* NaAsSe$_2$ [No. 166]: PBEsol (remark: doubtful) hole eff. mass (directional harmonic avg.) 0.846 m_e